Within optB86b-vdW, an AbA BaB AbA-stacked WS₂/MoS₂/WS₂ heterotrilayer (sites lettered from the bottom, anions in capitals, strained to a common lattice) (remark: not checked against measurements) is found to have a calculated band gap of 1.15 eV.
A surface O atom (bonded to H, and to C of the adsorbate; 0.2 Å below the adsorbate-free surface's top heavy atom) beside reacted CF2 (turned into CH2F2O (with H2O from the slab, with no bond to the surface)) on Al₂O₃ (amorphous, 7.2 surface OH per nm²) (coverage 0.90 per nm²) was studied in HSE06 ΔSCF on r²SCAN+rVV10 geometries (remark: its lab check passed, but had no case like this; one small patch, and a learned potential made the glass; the surface is metastable, as it has a lower form; other products may be lower), where its core-level O 1s binding energy (from the vacuum level of the adsorbate-free surface, calibrated to one measured line) equals 540.59 eV and its core-level O 1s binding-energy shift (relative to the substrate's own line) equals 4.60 eV.
Within r²SCAN+rVV10, the etch step (*N)2(*NH)SiF + HCl(g) → (*N)2SiClF···*NH2 (HCl adding across the Si-N back bond (to *NH)) on β-Si3N4(0001) with 6.0 OH and 6.0 NH per nm² (1.50 nm² cell) (remark: the surface is metastable, as it has a lower form) is found to have a zero-point correction to the activation barrier (from the adsorbed state) of 0.12 eV, a zero-point correction to the transition-state energy (relative to the separated reactants) of 0.16 eV, a zero-point correction to the adsorption energy before reaction of 0.04 eV and a zero-point correction to the reaction energy (from the separated reactants to the product) of 0.17 eV.
Within LAK on r²SCAN geometries, a Ga atom (bonded to 4 O; to 5 O without the defect; 2.38 Å from the defect) at an O vacancy (charge 0; the missing O was bonded to 1 In and 2 Ga; nearest metals Ga at 1.7 Å, In at 1.9 Å, Ga at 2.4 Å, In at 3.3 Å and Ga at 3.4 Å) in a-InGaZnO₄ (cooling rate 3 K/ps) (remark: such values missed their lab check; a learned potential made the glass) is found to have a quadrupole coupling C_Q of ⁷¹Ga of -22.5 MHz.
Within harmonic transition-state theory on optB88-vdW//rev-vdW-DF2, TiF* + H* → Ti* + HF* on the aluminum-terminated (110) surface of Al₃Ti (remark: the same calculation in rev-vdW-DF2 missed its lab check on barriers) is found to have a log10 of the backward rate constant in s⁻¹ (300 °C, per site at unit coverages) of 10.1.
Dissolved Sn in ditantalum nitride (Ta₂N) (space group P3̄1m, trigonal) (rich limits set by the pure elements or spontaneous vacancies, ignoring other compounds) was studied in RPBE on r²SCAN geometries (remark: the same calculation in r2SCAN missed its lab check; this route is in doubt), where its equilibrium activation energy of diffusion by Ta vacancies, from its most stable site (Ta-rich) equals 5.43 eV and its equilibrium activation energy of diffusion by Ta vacancies, from its most stable site (N-rich) equals 4.26 eV.
SiI₃CH₂CHCH₂* → CH₂CHCH₂* + SiI₃* on Si-terminated RhSi(011) (MnP type, lattice parameters b < a < c) was studied in RPBE//rev-vdW-DF2 (remark: a reactant or product has no intact minimum), where its activation barrier from the adsorbed reactant equals 1.00 eV and its energy of the transition state relative to the gas-phase reactant equals 0.99 eV.
An O atom (bonded to 1 In and 2 Zn; 3.01 Å from the defect) at an O vacancy holding one H (charge +1; as H on metal; the missing O was bonded to 2 In and 2 Zn; nearest metals In at 2.1 Å, In at 2.3 Å, Zn at 2.5 Å, Zn at 3.1 Å and In at 3.7 Å) in non-crystalline In–Ga–Zn oxide with [In]:[Ga]:[Zn] = 2:1:2 was studied in r2SCAN (remark: such values missed their lab check; a learned potential made the glass), where its quadrupole coupling C_Q of ¹⁷O equals 4.68 MHz and its field-gradient asymmetry η equals 0.76.